Compound & System & Theory & Remark & Result \\
\hline
aqueous cleavage of the Ga-N bond of [Ga(OH)3-NH2]⁻ (a cluster model of GaN in an alkali) by acid hydrolysis with H3O⁺ & hydrolysis reaction, 3 additional explicit waters, etchant concentration 1 mol/L & ωB97M-V/C-PCM//B3LYP-D4 & this method missed its lab check; includes the metal's uptake of water; the metal may hold too few waters & Gibbs energy of the reactant complex relative to the separated reactants (25 °C) -113.7 kJ/mol; Gibbs energy of the transition state relative to the separated reactants (Ga-N breaks, 25 °C) -79.4 kJ/mol; Gibbs energy of the product complex relative to the separated reactants (25 °C) -112.0 kJ/mol \\
wet-etch step in which H$_{2}$SO$_{4}$ in water breaks the Si-O bond of the SiO$_{2}$ cluster model Si(OH)F$_{2}$-OSiH$_{3}$ & associative route in 1 M pre-associated etchant with 3 extra explicit solvent waters & ωB97M-V/SMD//B3LYP-D4 & this method missed its lab check & Gibbs energy of the reactant complex relative to the separated reactants (25 °C) 17.9 kJ/mol; Gibbs energy of the first transition state relative to the separated reactants (Si-O forms, 25 °C) 37.0 kJ/mol; Gibbs energy of the first intermediate relative to the separated reactants (adduct, 25 °C) 34.8 kJ/mol; Gibbs energy of the second intermediate relative to the separated reactants (adduct, 25 °C) 65.1 kJ/mol; Gibbs energy of the third transition state relative to the separated reactants (Si-O breaks, 25 °C) 69.5 kJ/mol; Gibbs energy of the product complex relative to the separated reactants (25 °C) 45.3 kJ/mol \\
aqueous cleavage of the Ga-O bond of Ga(OH)2(H2O)-OSi(OH)3 (a cluster model of a silicate of Ga) by water & neat H₂O, hydrolytic route, 3 added explicit H₂O & LC-ωPBE-D3(BJ)/SMD//B3LYP-D4 & this method missed its lab check; includes the metal's uptake of water; the metal may hold too few waters; forms with a further bridge, which can be much lower, were left out & Gibbs energy of the reactant complex relative to the separated reactants (25 °C) -16.2 kJ/mol; Gibbs energy of the product complex relative to the separated reactants (25 °C) 3.3 kJ/mol \\
reaction Si(OSiH$_{3}$)$_{2}$(OH)-OSiH$_{3}$ + HO$_{2}$⁻ (aq, Si-O cleavage, anion O-O bond kept, SiO$_{2}$ cluster model) & extra explicit waters: 3, etchant: 1 M, mechanism: associative & r²SCAN-D4/SMD//B3LYP-D4 & this method missed its lab check & Gibbs energy of the reactant complex relative to the separated reactants (25 °C) -21.4 kJ/mol; Gibbs energy of the first transition state relative to the separated reactants (Si-O forms, 25 °C) 32.0 kJ/mol; Gibbs energy of the intermediate relative to the separated reactants (adduct, 25 °C) -0.1 kJ/mol; Gibbs energy of the second transition state relative to the separated reactants (Si-O breaks, 25 °C) 41.6 kJ/mol; Gibbs energy of the product complex relative to the separated reactants (25 °C) 0.0 kJ/mol \\